| Compound | Space group | Method | Enthalpy of formation [eV per atom] |
|---|---|---|---|
| PtAuGa$_2$ | C2/m, monoclinic | r2SCAN | -0.5 |
| Fe$_4$Ni$_{15}$Rh | P4/mmm, tetragonal | r2SCAN | -0.1 |
| Sr$_{13}$Pt$_2$ | P-1, triclinic | r2SCAN | -0.3 |
| ReOBr$_4$ | I4/m, tetragonal | r2SCAN+rVV10 | -0.7 |